Calculated properties

When Ca4PdO6 [R-3c] (T = 600 K) is calculated with r²SCAN, the median free path of the heat carriers is 5.8 nm, the median group velocity of heat-carrying phonons is 3.4 km s⁻¹ and the median heat-carrier lifetime is 1.5 ps. We ran r2SCAN + spin-orbit coupling on hole carriers in BaMgAs2 [Fmm2] (remark: The undoped crystal's own electrons and holes change the coefficient by 10 μV/K or more up to 10²⁰ per cm³ at 300 K, up to 10²¹ at 600 K and up to 10²¹ at 900 K, and the second set's often at heavier doping and lower temperature too. Those values, of which some even have their sign reversed, hang on the gap, and on giving electrons and holes the same relaxation time. r2SCAN usually makes a gap too narrow. HSE06 gives these bands a gap of 0.12 eV) and found that its Seebeck coefficient S at T = 900 K and doping concentration 1e+18 cm⁻³ is -106 μV K⁻¹, its Seebeck coefficient S at T = 900 K and doping concentration 1e+19 cm⁻³ is -106 μV K⁻¹, its Seebeck coefficient S at T = 900 K and doping concentration 1e+20 cm⁻³ is -104 μV K⁻¹ and its Seebeck coefficient S at T = 900 K and doping concentration 1e+21 cm⁻³ is 54 μV K⁻¹.